Calculated properties

cubic Sc2O3 (Ia-3), Gd on Sc's site, on the 24d site with 6 O neighbours at a mean 2.12 Å / DD-RSH-CAM (remark: a further charge may be stable) / single stable charge state of the dopant: 0.00 e
rhombohedral Bi2Se3 (R-3m), As-for-Bi substitution (As_Bi) / DFT-HSE06 (remark: this method missed its lab check) / single stable charge state of the dopant: 0.00 e
ordered AlSb0.5As0.5 (P-4m2), N-for-Sb substitution (N_Sb), ordered alloy / DD-RSH-CAM / single stable charge state of the dopant: 0.00 e
Mg3CdTe4 (P-43m), interstitial K, an ordered alloy / DFT-HSE06 (remark: the carriers may be the host's own; a lower state may be missing; a further charge may be stable; this method missed its lab check) / single stable charge state of the dopant: 1 e